DFT results

crystal & system & method & remark & min. principal electrode strain for lattice matching to the film (tensile > 0) [%] & algebraically larger principal strain of the electrode made commensurate with the film (compression negative) [%] \\
\hline
short-circuited NiSi$_{2}$(111)/Zn$_{0.67}$Mg$_{0.33}$O(0001)/NiSi$_{2}$(111) capacitor with a wurtzite film and Si-terminated electrodes & 8 cation planes thick, ordered alloy (minority cations in zigzag chains), epitaxially strained fluorite-structure NiSi$_{2}$, ideally abrupt interfaces, single polar domain & r²SCAN+rVV10 & not checked against measurements & -3.4 & -3.3 \\
short-circuited capacitor of (001)-oriented monoclinic HfO$_{2}$ (space group P21/c) with (110)-oriented rhodium electrodes & 8-cation-plane film at the polar phase's lattice, twofold axis a ∥ the polar phase's long axis, fcc Rh strained to fit the film, abrupt single-domain & r²SCAN+rVV10 & not checked against measurements & -2.7 & -1.0 \\
ferroelectric Pca2_1 Hf$_{0.5}$Zr$_{0.5}$O$_{2}$(001) film sandwiched between Ti-terminated TiN(111) electrodes under short-circuit conditions & 8 cation planes thick, ordered alloy, at +1% biaxial strain, rock-salt TiN strained to fit the film, abrupt single-domain model, polarization counted from cubic fluorite & r²SCAN+rVV10 & not checked against measurements & 2.2 & 2.5 \\
monoclinic P21/c HfO$_{2}$ (001) sandwiched between O-terminated IrO$_{2}$(100) electrodes under short-circuit conditions & 8 cation planes thick, clamped to the polar phase's lattice, twofold axis a along the polar phase's long axis, rutile IrO2 strained to fit the film, abrupt single-domain model & r²SCAN+rVV10 & not checked against measurements & -5.1 & -3.4 \\